DFT results

When the H monomer on monolayer MoSe2 is calculated with r²SCAN+rVV10, the minimum adatom–Se distance at the TS of the lowest-barrier hop is 1.76 Å, the Δz from the clean surface's topmost atom, at the saddle point of the hop with the lowest activation energy is -0.32 Å, the atoms-in-molecules (AIM) charge at the saddle point of the minimum-barrier hop is -0.05 e and the magnitude of the adatom's Hirshfeld magnetic moment (spin only) at the easiest hop's transition state is 0.02 μB.
We ran r²SCAN+rVV10 on a single Ni adatom on monolayer WSe2 under 3% of biaxial tension (remark: the adatom is metastable, as it's lower once it enters or rearranges the surface) and found that its adatom–Se bond length (shortest) at the most stable site is 2.23 Å, its adsorption height at the most stable site, measured from the clean surface's topmost atom is 0.91 Å, its Bader charge at the lowest-energy site is 0.22 e and its unsigned Hirshfeld spin moment of the adatom in its ground-state adsorption site is 0.00 μB.